First-principles data

loss of one H atom from adsorbed SiH2 to the Ir(211) surface, leaving SiH* and H* | non-spin-polarized r2SCAN+rVV10//rev-vdW-DF2 (remark: the same calculation in rev-vdW-DF2 missed its lab check; these minima needn't be the lowest) | forward reaction barrier relative to the local minimum directly before the TS 0.046 eV | reverse activation barrier from the local minimum immediately after the transition state 1.528 eV
Zn-Hf co-doped wurtzite AlN with 8.33% Zn and 8.33% Hf on the cation sites, (0001) monodomain film, in-plane biaxial strain +3%, a single quasi-random Al40Zn4Hf4N48 configuration | DFT-PBEsol (remark: not checked against measurements) | piezoelectric coefficient e33 2.70 C/m² | piezoelectric coefficient e31 -0.54 C/m² | piezoelectric coefficient e15 -0.14 C/m² | piezoelectric stress constant e31,f of a clamped thin film -1.96 C/m²
low-density amorphous InGaZnO4 (5.24 g/cm³), Zn atom (bonded to 3 O; to 4 O without the defect; 2.25 Å from the defect) at an O vacancy (charge +2; the missing O was bonded to 1 In, 1 Ga and 1 Zn; nearest metals Zn at 2.2 Å, Ga at 3.0 Å, Zn at 3.4 Å, In at 3.4 Å and Zn at 3.4 Å) | LAK on r2SCAN geometries (remark: such values missed their lab check; a learned potential made the glass; the structure isn't a minimum in HSE06; includes a lasting rearrangement of the glass) | ⁶⁷Zn quadrupole coupling constant (C_Q) 55.3 MHz
α-cristobalite SiO2(101) with 4.9 single silanols per nm², reaction O-SiMe2(NMe2)* + iPrOH → O-SiMe2(OiPr)* + HNMe2 (co-reactant's ligand exchange; following O-H* + SiMe2(NMe2)2 → O-SiMe2(NMe2)* + HNMe2; the grafted Si is bonded to one O of the surface), 1.63 nm² cell | ωB97M-V//r2SCAN+rVV10 with a CCSD(T) cluster correction (remark: not checked against measurements) | E_ads before reaction (negative = bound) -0.91 eV | reaction energy with both reactants and products at infinite separation -0.45 eV | pre-desorption reaction energy, from separated reactants to adsorbed products -0.86 eV | energy of desorption of the gaseous product 0.41 eV
zinc-blende SiC, C-site W (W(C)), q = +2, W relaxed off-site, no electron–phonon scattering, defect density 1e20 cm⁻³ | PBEsol (partly with r2SCAN force constants) + T-matrix and Boltzmann transport (remark: the same calculation in r2SCAN missed its lab check on dopants that give free carriers; the defect's scattering is probably a little low; may not be converged in the phonon mesh; from a small supercell, whose images affect the defect strongly) | LTC at 300 K with the defect modelled solely by changes in interatomic force constants 216 W m-1 K-1
reaction AlH3(N(CH3)3)* → AlH3* + N(CH3)3* on Al-terminated RuAl(100) precovered with 14.9 Al per nm², supercell area of 1.07 nm² | harmonic transition-state theory on RPBE//rev-vdW-DF2 (remark: a bond is so stretched that an adsorbate may be little more than its pieces; an adsorbed state may be short-lived; the barrier may be far too high, as the path may not begin at the reactant's lowest pose; the layer is metastable; only an estimate, as no saddle converged; may be too fast, as any rise to the separated fragments isn't counted) | log10 of the forward rate coefficient in s⁻¹ at 200 °C 9.0 | log10 of the forward rate coefficient in s⁻¹ at 300 °C 9.9 | log10 of the forward rate coefficient in s⁻¹ at 400 °C 10.4
amorphous indium gallium zinc oxide with an atomic ratio of In:Ga:Zn = 1:4:1, O atom (bonded to 2 In and 2 Ga; to 1 In and 2 Ga without the defect; 3.28 Å from the defect) at an O vacancy holding one H (charge -1; as H on metal; the missing O was bonded to 3 Ga; nearest metals Ga at 1.8 Å, Ga at 2.0 Å, Ga at 2.3 Å, In at 2.8 Å and Ga at 2.9 Å) | DFT-r2SCAN (remark: such values missed their lab check; a learned potential made the glass; metals trap two of the electrons, and in HSE06 such forms are almost never as stable as charge +1; includes a lasting rearrangement of the glass) | ¹⁷O quadrupole coupling constant (C_Q) 4.23 MHz | EFG tensor asymmetry 0.48
a 4-atom Co cluster on bare GaN(10-10), unreacted with the surface | DFT-PBEsol (remark: the same calculation in r2SCAN+rVV10 missed its lab check; the flat form isn't level) | energy of the heaped or upright form less the flat-lying form 0.43 eV